Simulation summary

B₃CoKO₆ (C222₁) | DFT (r2SCAN) | volumetric mass density 2.35 g/cm^3 | energy relative to the most stable decomposition products 103 meV/atom | cohesion energy 5.98 eV per atom
Fe₆GaRh₇ (R-3) | DFT (r2SCAN) | volume 13.4 Å³/atom